Mg3Zn3S2Se4 (space group Cm) was studied in HSE06 (remark: doubtful), where its directionally averaged hole effective mass (harmonic mean) equals 0.489 mₑ.